Calculated properties

formula; symmetry; theory; net magnetization [Bohr magnetons per atom]
zinc-blende CdS; F-43m; r²SCAN; 0.00
calcium copper germanide CaCu6Ge2; P4/mmm; r²SCAN; 0.00
CuIn3Sb2Te2; P-4m2; r²SCAN; 0.00
HfPtZn2; Cmcm; r²SCAN; 0.00
scandium thallium oxide Sc4Tl2O; I4/mmm; r²SCAN; 0.00
Zn2GeS4; I-42m; r²SCAN; 0.00
HfCuGeAs; P4/nmm; r²SCAN; 0.00
Sc4GaN3; P63/mmc; r²SCAN; 0.00